Calculated properties

Task: estimate the RPBE at r2SCAN's lattice result for Al on Si's site next to Si on N's site in beta-Si3N4 [P63/m] (charge +4, Cs symmetry, local vibrational mode: the highest of 3, mostly of atoms other than the defect's Al, in a phonon gap) (remark: its lab check passed, but had no case like this).
Answer: ω_harm 795 cm-1

Task: estimate the rev-vdW-DF2 result for RuO(CH₂CHCHCH₂) on Ru(101̄1) (remark: this method missed its lab check).
Answer: formation energy (reference phases: Ru(s), CH₄(g), H₂O(g), H₂(g)) 2.52 eV